Calculated properties

At the DFT (LDA) level, H4PtSr2 (I4/mmm) shows a calculated lowest direct band-gap energy E_dir of 1.177 eV.
According to r2SCAN+D3(BJ), Al2In3P4Sb (R3m) (remark: doubtful: it includes the strain energy of another functional's geometry) has an enthalpy of formation of -0.36 eV per atom.